First-principles data

The reaction Hf(CH3)* + F* + Al(CH3)3(g) → Hf(CH3)2* + AlF(CH3)2(g) at a top Hf atom (originally bonded to 5 F and 1 O) on amorphous HfO2 with 6.7 F per nm² (1.19 nm² cell) was studied in rev-vdW-DF2//r2SCAN+rVV10 (remark: not checked against measurements; a state may be metastable; one patch of a glass that a learned potential made; the surface is metastable, as it has a lower form), where its ΔE_rxn for the ligand-uptake step equals 0.54 eV.
Within HSE06-D3(BJ)//r2SCAN+rVV10 with a CCSD(T) cluster correction, the reaction O-SiH(NMe2)2* + O3 → O-SiH(NMe2)(NMeCH2-OOOH)* (oxidant's insertion; following O-H* + SiH(NMe2)3 → O-SiH(NMe2)2* + HNMe2; the grafted Si is bonded to one O of the surface) on α-cristobalite SiO2(101) with single silanols (one OH per surface Si) at 4.9 per nm² (lateral cell area of 1.63 nm²) (remark: not checked against measurements; a higher saddle may lie on the way; one determinant describes ozone poorly; the saddle covers only a later part of the step; the saddle may be that of another motion) is found to have a reverse reaction barrier of 0.97 eV.
Within HSE06 (partly with r2SCAN force constants) + T-matrix and Boltzmann transport, a substitutional H impurity at the O site (H_O) in GaInZnO4 [R3m] (1 × 10²⁰ cm⁻³ defects of charge +1 on oxygen sites surrounded by 1 Ga and 3 Zn, ordered structural model, phonon scattering by carriers ignored, mean over crystal directions) (remark: the same calculation in r2SCAN missed its lab check on dopants that give free carriers; the defect's scattering is probably a little low; the real, disordered material conducts heat much less well; probably a little high, from the phonon mesh) is found to have a suppression of the phonon thermal conductivity at 300 K of 18 % and an additional thermal resistivity at 300 K of 8.6 m K/kW.
Within ωB97M-V//ωB97X-D3(BJ), gaseous Nb(NMe2)3 (name: tris(dimethylamido)niobium) is found to have an electronic energy of the singlet state with respect to the triplet state of 0.15 eV.
gaseous AuH⁻ (doublet, anion of: gold monohydride) was studied in ωB97X-D3(BJ), where its Hirshfeld charge on Au equals -0.76 e, its Hirshfeld charge on H equals -0.24 e, its Hirshfeld ρ_s(Au) equals 0.83 and its Hirshfeld ρ_s(H) equals 0.17.
Within B3LYP-D4/C-PCM, the first intermediate in the aqueous cleavage of the In-P bond of In(OH)2(H2O)-PH2 (a cluster model of InP) by H2SO4 (3 further explicit waters, etchant at 1 mol/L, its parts already together, a path on which the metal first binds the new group; at this point: with the bond whole and a new group other than water on the metal) is found to have a d(In–P) for the bond to the leaving group of 2.492 angstrom.
The reaction C2H2(g) → C2H2* (addition to dangling bonds; one C atom bonds to each site) at an atom of a step's edge and a top atom bonded to it (bare Si and bare C) on otherwise H-passivated 4H-SiC(000-1) surface with bilayer-high steps (lateral cell area of 2.62 nm²) was studied in r2SCAN+rVV10 (remark: not checked against measurements), where its precursor-state adsorption energy before reaction (negative = bound) equals -0.39 eV and its reaction energy from separated reactants to product equals -2.83 eV.
Within r2SCAN+rVV10//rev-vdW-DF2, O3* → O2* + O* on Rh(111) precovered with 6.0 O/nm² (lateral cell area: 1.01 nm²) (remark: the same calculation in rev-vdW-DF2 missed its lab check on clean surfaces' barriers; the slab's lower magnetic state isn't used) is found to have a reverse barrier referenced to the products adsorbed separately of 2.39 eV and a transition-state level on the energy profile, with the gas-phase reactant as zero of -2.59 eV.